Compound & Symmetry & Functional & ΔEf [eV per atom] \\
\hline
Nb-Zn compound Nb5Zn & Cmmm, No. 65 & r2SCAN meta-GGA & 0.0 \\
Y2Zr4In3N3 & C2/c & r2SCAN meta-GGA & -1.2 \\
V-Cr-Al compound V5Cr4Al & P4/mmm, No. 123 & r2SCAN meta-GGA & 0.0 \\
Ba2EuI6 & P-62m & r2SCAN+rVV10 & -2.0 \\
Sc-Pd-Cu-Ga compound ScPdCuGa & F-43m, No. 216 & r2SCAN meta-GGA & -0.6 \\
Ba8BiSb3Br4 & R-3m, No. 166 & r2SCAN+rVV10 & -1.8 \\
BaSr7Cu4Co4O24 & Cm, No. 8 & r2SCAN+U & -1.7 \\
Mn3GeC & Cmcm, No. 63 & r2SCAN meta-GGA & -0.2 \\
Ba5Hg2Sb4O2 & C2/m, No. 12 & r2SCAN+rVV10 & -1.5 \\
NiTe2O5 & Pnma, No. 62 & r2SCAN+U & -1.2 \\
Hg3Sb2At2 & P-1, No. 2 & r2SCAN+rVV10 & -0.1 \\
FeNiRh2 & P4/mmm & r2SCAN meta-GGA & -0.1 \\